When the first transition state in the aqueous cleavage of the Si-N bond of Si(OH)3-NHSi(OH)3 (a cluster model of silicon nitride) by H2F3⁻ (3 further explicit waters, etchant at 1 mol/L, associative path; at this point: Si-F forms and H transfer) is calculated with ωB97M-V/SMD//B3LYP-D4, the Si-N Wiberg bond order (bond to the leaving group) is 0.56, the intrinsic atomic orbital charge on the central Si is 1.90 e, the intrinsic atomic orbital charge on the leaving N is -0.99 e and the Si-F Wiberg bond order (forming bond) is 0.16.
When the fourth transition state in the aqueous cleavage of the Si-N bond of Si(NHSiH3)(NH2)2-NHSiH3 (a cluster model of silicon nitride) by H3PO4 with H3O⁺ (3 further explicit waters, etchant at 1 mol/L, its parts already together, associative path; at this point: Si-N breaks) is calculated with ωB97M-V/SMD//B3LYP-D4, the Si-N Wiberg bond order (bond to the leaving group) is 0.12, the intrinsic atomic orbital charge on the central Si is 1.80 e and the intrinsic atomic orbital charge on the leaving N is -1.00 e.
We ran ωB97M-V/SMD//B3LYP-D4 on the fourth transition state (TS4) of water attack, assisted by NH3, on the Si-N bond of the silicon nitride model cluster Si(NH2)2F-N(SiH3)2 in aqueous solution (3 further explicit waters, etchant at 1 mol/L, associative path; at this point: H transfer) and found that its Si-N Wiberg bond order (bond to the leaving group) is 0.67, its intrinsic atomic orbital charge on the central Si is 1.83 e and its intrinsic atomic orbital charge on the leaving N is -1.35 e.
We ran ωB97M-V/SMD//B3LYP-D4 on the first transition state in water of acid Si-N bond hydrolysis in SiF3-NHCH3, cluster model of SiCN, with H3O⁺ (3 further explicit waters, etchant at 1 mol/L, associative path; at this point: Si-O forms) and found that its Si-N Wiberg bond order (bond to the leaving group) is 0.64, its intrinsic atomic orbital charge on the central Si is 2.13 e, its intrinsic atomic orbital charge on the leaving N is -0.71 e and its Si-O Wiberg bond order (forming bond) is 0.04.
We ran ωB97M-V/SMD//B3LYP-D4 on the sixth transition state in the aqueous cleavage of the Si-N bond of Si(NH2)2F-NHSiH3 (a cluster model of silicon nitride) by HF2⁻ with NH4⁺ (3 further explicit waters, etchant at 1 mol/L, its parts already together, associative path; at this point: Si-N breaks) and found that its Si-N Wiberg bond order (bond to the leaving group) is 0.05.
We ran ωB97M-V/SMD//B3LYP-D4 on the third transition state in the aqueous cleavage of the Si-N bond of Si(OH)2F-NHSiH3 (a cluster model of silicon nitride) by OH⁻ with N(CH3)4⁺ (3 further explicit waters, etchant at 1 mol/L, its parts already together, associative path; at this point: H transfer) and found that its Si-N Wiberg bond order (bond to the leaving group) is 0.36, its intrinsic atomic orbital charge on the central Si is 1.86 e and its intrinsic atomic orbital charge on the leaving N is -0.94 e.
When the first intermediate in the aqueous cleavage of the Si-N bond of Si(NH2)2(OH)-NH2 (a cluster model of silicon nitride) by OH⁻ with N(CH3)4⁺ (3 further explicit waters, etchant at 1 mol/L, its parts already together, associative path; at this point: adduct) is calculated with ωB97M-V/SMD//B3LYP-D4, the Si-N Wiberg bond order (bond to the leaving group) is 0.72, the intrinsic atomic orbital charge on the central Si is 1.73 e and the intrinsic atomic orbital charge on the leaving N is -1.01 e.
We ran ωB97M-V/SMD//B3LYP-D4 on the third intermediate in the aqueous cleavage of the Si-N bond of Si(OH)F2-NHSiH3 (a cluster model of silicon nitride) by F⁻ with NH4⁺ (3 further explicit waters, etchant at 1 mol/L, its parts already together, associative path; at this point: adduct) and found that its Si-N Wiberg bond order (bond to the leaving group) is 0.37, its intrinsic atomic orbital charge on the central Si is 1.96 e and its intrinsic atomic orbital charge on the leaving N is -0.94 e.
When the second intermediate in the aqueous cleavage of the Si-N bond of Si(OSiH3)(NH2)2-NHSiH3 (a cluster model of silicon oxynitride) by OH⁻ with N(CH3)4⁺ (3 further explicit waters, etchant at 1 mol/L, its parts already together, associative path; at this point: adduct) is calculated with ωB97M-V/SMD//B3LYP-D4, the Si-N Wiberg bond order (bond to the leaving group) is 0.38, the intrinsic atomic orbital charge on the central Si is 1.74 e and the intrinsic atomic orbital charge on the leaving N is -0.95 e.
We ran ωB97M-V/SMD//B3LYP-D4 on the first transition state for Si–O bond cleavage in Si(OSiH3)3-OH (SiO2 cluster model) by NH3 in water (3 further explicit waters, etchant at 1 mol/L, associative path; at this point: Si-N forms) and found that its Si-N Wiberg bond order (forming bond) is 0.18.
When the second transition state in the aqueous cleavage of the Si-N bond of SiF3-N(SiH3)2 (a cluster model of silicon nitride) by HF2⁻ (1 further explicit water, etchant at 1 mol/L, associative path; at this point: Si-O forms and 2 H transfers) is calculated with ωB97M-V/SMD//B3LYP-D4, the Si-N Wiberg bond order (bond to the leaving group) is 0.64, the intrinsic atomic orbital charge on the central Si is 1.99 e, the intrinsic atomic orbital charge on the leaving N is -1.29 e and the Si-O Wiberg bond order (forming bond) is 0.07.
We ran ωB97M-V/SMD//B3LYP-D4 on the eighth transition state in the aqueous cleavage of the Si-N bond of Si(NH2)2-NH in the ring Si(NH2)2NH(SiH2NH)3 (a cluster model of silicon nitride) by water (helped by H3PO4) (3 further explicit waters, etchant at 1 mol/L, associative path; at this point: Si-N breaks) and found that its Si-N Wiberg bond order (bond to the leaving group) is 0.18, its intrinsic atomic orbital charge on the central Si is 1.77 e and its intrinsic atomic orbital charge on the leaving N is -0.99 e.
We ran ωB97M-V/SMD//B3LYP-D4 on the fourth intermediate in the aqueous cleavage of the Si-N bond of Si(NH2)3-N(SiH3)2 (a cluster model of silicon nitride) by HF with H3PO4 (3 further explicit waters, etchant at 1 mol/L, its parts already together, associative path; at this point: adduct) and found that its Si-N Wiberg bond order (bond to the leaving group) is 0.76, its intrinsic atomic orbital charge on the leaving N is -1.33 e and its Si-O Wiberg bond order (new bond) is 0.73.
We ran ωB97M-V/SMD//B3LYP-D4 on the second transition state in the aqueous cleavage of the Si-N bond of Si(NH2)(OH)2-N(SiH3)2 (a cluster model of silicon nitride) by HO2⁻ (keeping its O-O bond) (3 further explicit waters, etchant at 1 mol/L, associative path; at this point: H transfer) and found that its Si-N Wiberg bond order (bond to the leaving group) is 0.69, its intrinsic atomic orbital charge on the central Si is 1.79 e and its intrinsic atomic orbital charge on the leaving N is -1.32 e.
When the fourth transition state (TS4) of water attack, assisted by NH3, on the Si-N bond of the silicon nitride model cluster Si(NHSiH3)2(NH2)-NHSiH3 in aqueous solution (3 further explicit waters, etchant at 1 mol/L, associative path; at this point: H transfer) is calculated with ωB97M-V/SMD//B3LYP-D4, the Si-N Wiberg bond order (bond to the leaving group) is 0.39, the intrinsic atomic orbital charge on the central Si is 1.71 e and the intrinsic atomic orbital charge on the leaving N is -0.95 e.
We ran ωB97M-V/SMD//B3LYP-D4 on the first transition state in the aqueous cleavage of the Si-N bond of SiF3-NHSiH3 (a cluster model of silicon nitride) by OH⁻ (4 further explicit waters, etchant at 1 mol/L, associative path; at this point: Si-O forms and H transfer) (remark: the vibrations don't confirm a saddle) and found that its Si-N Wiberg bond order (bond to the leaving group) is 0.88, its intrinsic atomic orbital charge on the central Si is 2.05 e, its intrinsic atomic orbital charge on the leaving N is -1.24 e and its Si-O Wiberg bond order (forming bond) is 0.05.
When the first TS of aqueous acid hydrolysis involving H3O⁺ that cleaves the Si-N bond of the silicon nitride model cluster Si(NH2)2(OH)-NHSiH3 (6 further explicit waters, etchant at 1 mol/L, associative path; at this point: Si-O forms) is calculated with ωB97M-V/SMD//B3LYP-D4, the Si-N Wiberg bond order (bond to the leaving group) is 0.78, the intrinsic atomic orbital charge on the central Si is 1.79 e, the intrinsic atomic orbital charge on the leaving N is -1.20 e and the Si-O Wiberg bond order (forming bond) is 0.19.
We ran ωB97M-V/SMD//B3LYP-D4 on the first transition state in the aqueous cleavage of the Si-N bond of Si(CH3)2(NH2)-NHSiH3 (a cluster model of SiCN) by water (helped by NH3) (3 further explicit waters, etchant at 1 mol/L, associative path; at this point: Si-O forms and H transfer) and found that its Si-N Wiberg bond order (bond to the leaving group) is 0.81, its intrinsic atomic orbital charge on the central Si is 1.60 e, its intrinsic atomic orbital charge on the leaving N is -1.16 e and its Si-O Wiberg bond order (forming bond) is 0.07.
When the third transition state in the aqueous cleavage of the Si-N bond of Si(SiH3)2(NH2)-NHSiH3 (a cluster model of silicon-rich nitride) by HF2⁻ (3 further explicit waters, etchant at 1 mol/L, associative path; at this point: H transfer) is calculated with ωB97M-V/SMD//B3LYP-D4, the Si-N Wiberg bond order (bond to the leaving group) is 0.51, the intrinsic atomic orbital charge on the central Si is 1.22 e and the intrinsic atomic orbital charge on the leaving N is -1.04 e.
We ran ωB97M-V/SMD//B3LYP-D4 on the sixth intermediate in the aqueous cleavage of the Si-N bond of Si(NH2)2F-N(SiH3)2 (a cluster model of silicon nitride) by water (helped by NH3) (3 further explicit waters, etchant at 1 mol/L, associative path; at this point: adduct) and found that its Si-N Wiberg bond order (bond to the leaving group) is 0.45, its intrinsic atomic orbital charge on the central Si is 1.79 e and its intrinsic atomic orbital charge on the leaving N is -1.13 e.
We ran ωB97M-V/SMD//B3LYP-D4 on the intermediate in the aqueous cleavage of the Si-N bond of Si(OH)3-N(SiH3)2 (a cluster model of silicon nitride) by water (helped by acetic acid) (3 further explicit waters, etchant at 1 mol/L, associative path; at this point: adduct) and found that its Si-N Wiberg bond order (bond to the leaving group) is 0.39, its intrinsic atomic orbital charge on the central Si is 1.85 e and its intrinsic atomic orbital charge on the leaving N is -1.10 e.
When the intermediate in the aqueous cleavage of the Si-N bond of Si(CH3)2(NH2)-NHSiH3 (a cluster model of SiCN) by OH⁻ with N(CH3)4⁺ (3 further explicit waters, etchant at 1 mol/L, its parts already together, associative path; at this point: adduct) is calculated with ωB97M-V/SMD//B3LYP-D4, the Si-N Wiberg bond order (bond to the leaving group) is 0.73, the intrinsic atomic orbital charge on the central Si is 1.55 e, the intrinsic atomic orbital charge on the leaving N is -1.16 e and the Si-O Wiberg bond order (new bond) is 0.36.
When the second intermediate in the aqueous cleavage of the Si-N bond of Si(NH2)2(OH)-NHSiH3 (a cluster model of silicon nitride) by HF (no further explicit waters, etchant at 1 mol/L, associative path; at this point: adduct) is calculated with ωB97M-V/SMD//B3LYP-D4, the Si-N Wiberg bond order (bond to the leaving group) is 0.37, the intrinsic atomic orbital charge on the central Si is 1.78 e, the intrinsic atomic orbital charge on the leaving N is -0.94 e and the Si-F Wiberg bond order (new bond) is 0.53.
We ran ωB97M-V/SMD//B3LYP-D4 on the fourth intermediate in the aqueous cleavage of the Si-N bond of SiCl(OH)2-NHSiH3 (a cluster model of nitride with leftover Cl) by HF with H3PO4 (3 further explicit waters, etchant at 1 mol/L, its parts already together, associative path; at this point: adduct) and found that its Si-N Wiberg bond order (bond to the leaving group) is 0.44, its intrinsic atomic orbital charge on the central Si is 1.79 e, its intrinsic atomic orbital charge on the leaving N is -0.94 e and its Si-F Wiberg bond order (new bond) is 0.59.